DFT results

HSE06 gives a vacant La site in A-type La$_{2}$O$_{3}$ (q = -2, S = 1/2, approximate Cs symmetry) (remark: this charge is never the stable one; the state is in doubt) a total spin population on the La atoms of -0.01 electrons and a total spin population on the O atoms of 1.02 electrons.